Calculated properties

With DFT-r2SCAN, we obtain for an Al-on-N antisite defect (AlN) in wurtzite AlN (net charge +4 e) (remark: such values missed their lab check; metastable, as the same atoms form a lower defect) an initial-state chemical shift of the N 1s binding energy with respect to the defect-free host, averaged over 2 atoms located 2.4 Å from the center of the defect of 2.96 eV, an initial-state chemical shift of the N 1s binding energy with respect to the defect-free host, averaged over 2 atoms located 2.5 Å from the center of the defect of 2.94 eV, a N 1s initial-state CLS (binding-energy scale, perfect-crystal reference) of one atom at a distance of 3.5 Å from the defect centre of 2.12 eV, an initial-state chemical shift of the N 1s binding energy with respect to the defect-free host, averaged over 2 atoms located 3.7 Å from the center of the defect of 1.72 eV, a N 1s initial-state CLS (binding-energy scale, perfect-crystal reference) of one atom at a distance of 3.9 Å from the defect centre of 1.72 eV and a N 1s initial-state CLS (binding-energy scale, perfect-crystal reference) of one atom at a distance of 4.4 Å from the defect centre of 2.75 eV.
Calculations on a B-on-N antisite defect adjacent to a B-on-N antisite defect (BN–BN) in h-BN in P63/mmc (using measured cell parameters, net charge 0) with DFT-r2SCAN (remark: such values missed their lab check) yield a N 1s initial-state CLS (binding-energy scale, perfect-crystal reference) of one atom at a distance of 2.4 Å from the defect centre of -0.76 eV, a N 1s initial-state CLS (binding-energy scale, perfect-crystal reference) of one atom at a distance of 2.6 Å from the defect centre of -0.15 eV, an initial-state chemical shift of the N 1s binding energy with respect to the defect-free host, averaged over 2 atoms located 3.3 Å from the center of the defect of -0.04 eV, an initial-state chemical shift of the N 1s binding energy with respect to the defect-free host, averaged over 2 atoms located 3.4 Å from the center of the defect of 0.20 eV and an initial-state chemical shift of the N 1s binding energy with respect to the defect-free host, averaged over 2 atoms located 3.6 Å from the center of the defect of 0.39 eV.
Calculations on Cd on Ga's site next to F on N's site in wurtzite GaN in P63mc (charge -1) with DFT-r2SCAN (remark: such values missed their lab check) yield a N 1s initial-state CLS (binding-energy scale, perfect-crystal reference) of one atom at a distance of 2.6 Å from the defect centre of -1.07 eV, a N 1s initial-state CLS (binding-energy scale, perfect-crystal reference) of one atom at a distance of 2.9 Å from the defect centre of -0.33 eV, an initial-state ΔE_B(N 1s), defective minus perfect crystal, for a single atom 3.0 Å from the defect centre (lower signed value of 2 site types there) of -0.87 eV, a N 1s BE(defective) − BE(pristine), initial state only, single atom, higher-valued of 2 kinds of site at 3.0 Å from the defect centre of -0.48 eV, a N 1s initial-state CLS (binding-energy scale, perfect-crystal reference) of one atom at a distance of 3.1 Å from the defect centre of -0.91 eV and a N 1s initial-state CLS (binding-energy scale, perfect-crystal reference) of one atom at a distance of 3.5 Å from the defect centre of -0.42 eV.
Calculations on Pt on Si's site in β-Si3N4 in P63/m (charge -2) with DFT-r2SCAN (remark: such values missed their lab check; the ground state's spin is unsure) yield a N 1s initial-state CLS (binding-energy scale, perfect-crystal reference) of one atom at a distance of 1.9 Å from the defect centre of -1.42 eV, an initial-state ΔE_B(N 1s), defective minus perfect crystal, for a single atom 2.0 Å from the defect centre (lower signed value of 2 site types there) of -1.60 eV, a N 1s BE(defective) − BE(pristine), initial state only, single atom, higher-valued of 2 kinds of site at 2.0 Å from the defect centre of -1.09 eV, a N 1s initial-state CLS (binding-energy scale, perfect-crystal reference) of one atom at a distance of 2.3 Å from the defect centre of -2.80 eV, a N 1s initial-state CLS (binding-energy scale, perfect-crystal reference) of one atom at a distance of 3.0 Å from the defect centre of -1.09 eV and a N 1s initial-state CLS (binding-energy scale, perfect-crystal reference) of one atom at a distance of 3.1 Å from the defect centre of -0.96 eV.